- amorphous InGaZnO4 of low density (5.24 g/cm³), In atom (bonded to 5 O; 3.60 Å from the defect) at an O vacancy (charge 0; the missing O was bonded to 1 In, 1 Ga and 1 Zn; nearest metals Ga at 1.5 Å, Zn at 1.7 Å, In at 2.3 Å, Zn at 3.0 Å and Zn at 3.2 Å): r2SCAN (remark: such values missed their lab check, which had only other elements; a learned potential made the glass; the structure isn't a minimum in HSE06) C_Q (e²qQ/h) of ¹¹⁵In -168 MHz, EFG asymmetry parameter η 0.89
- amorphous In2O3, In atom (bonded to 5 O; 3.16 Å from the defect) at an O vacancy holding two H (charge 0; as two H on metals; the missing O was bonded to 4 In; nearest metals In at 2.1 Å, In at 2.4 Å, In at 2.7 Å, In at 2.8 Å and In at 3.5 Å): r2SCAN (remark: such values missed their lab check, which had only other elements; a learned potential made the glass; includes a lasting rearrangement of the glass) C_Q (e²qQ/h) of ¹¹⁵In 254 MHz, EFG asymmetry parameter η 0.47
- amorphous In-Ga-Zn oxide (In:Ga:Zn = 3:1:2), In atom (bonded to 5 O at 2.05 to 2.31 Å), defect-free, quenched sample 5: HSE06 on r²SCAN geometries (remark: such values missed their lab check, which had only other elements; a learned potential made the glass) C_Q (e²qQ/h) of ¹¹⁵In -297 MHz
- amorphous indium gallium zinc oxide with an atomic ratio of In:Ga:Zn = 2:1:1, In atom (bonded to 6 O; 3.98 Å from the defect) at an O vacancy holding one H (charge +1; as H on metal; the missing O was bonded to 2 In and 2 Zn; nearest metals Zn at 2.0 Å, In at 2.2 Å, In at 2.2 Å, Zn at 2.5 Å and Zn at 3.5 Å): LAK on r²SCAN geometries (remark: such values missed their lab check, which had only other elements; a learned potential made the glass) C_Q (e²qQ/h) of ¹¹⁵In 200 MHz
- amorphous indium gallium oxide with an atomic In:Ga ratio of 3:1, In atom (bonded to 6 O; 3.92 Å from the defect) at interstitial H (charge -1; as H on metal; nearest metals Ga at 1.5 Å, Ga at 3.0 Å, In at 3.0 Å, Ga at 3.1 Å and Ga at 3.2 Å): r2SCAN (remark: such values missed their lab check, which had only other elements; a learned potential made the glass; usually not the lowest form at this charge; the sign means little, as η is near 1) C_Q (e²qQ/h) of ¹¹⁵In 153 MHz, EFG asymmetry parameter η 0.94